Computed values

r2SCAN predicts that Na on the Zn site adjacent to an interstitial H atom in zinc blende ZnS (defect charge of 0) (remark: such values missed their lab check, which had only other elements) has an initial-state contribution to the S 2p XPS binding-energy shift from the pristine crystal, averaged over 3 atoms 2.5 Å from the defect centre of -0.73 eV, an initial-state chemical shift of the sulfur 2p binding energy for one atom 2.6 Å from the centre of the defect, referenced to the perfect lattice of 0.93 eV, an initial-state contribution to the Zn 2p XPS binding-energy shift from the pristine crystal, averaged over 3 atoms 3.8 Å from the defect centre of 0.05 eV, an initial-state contribution to the Zn 2p XPS binding-energy shift from the pristine crystal, averaged over 2 atoms 3.9 Å from the defect centre of -0.15 eV, an initial-state contribution to the Zn 2p XPS binding-energy shift from the pristine crystal, averaged over 3 atoms 4.0 Å from the defect centre of 0.20 eV and an initial-state contribution to the S 2p XPS binding-energy shift from the pristine crystal, averaged over 3 atoms 4.3 Å from the defect centre of 0.03 eV.

r2SCAN gives Re on the Mo site adjacent to the Mo vacancy in 2H-molybdenum disulfide (2H structure, lattice parameters fixed at measured values, net charge -1) (remark: such values missed their lab check, which had only other elements) an initial-state contribution to the S 2p XPS binding-energy shift from the pristine crystal, averaged over 2 atoms 1.3 Å from the defect centre of 1.06 eV, an initial-state contribution to the S 2p XPS binding-energy shift from the pristine crystal, averaged over 2 atoms 2.8 Å from the defect centre of -0.14 eV, an initial-state chemical shift of the molybdenum 3d binding energy for one atom 2.9 Å from the centre of the defect, referenced to the perfect lattice of -0.66 eV, an initial-state contribution to the S 2p XPS binding-energy shift from the pristine crystal, averaged over 2 atoms 3.0 Å from the defect centre of -1.27 eV, an initial-state contribution to the S 2p XPS binding-energy shift from the pristine crystal, averaged over 2 atoms 3.6 Å from the defect centre of -0.08 eV and an initial-state contribution to the S 2p XPS binding-energy shift from the pristine crystal, averaged over 2 atoms 3.8 Å from the defect centre of -1.21 eV.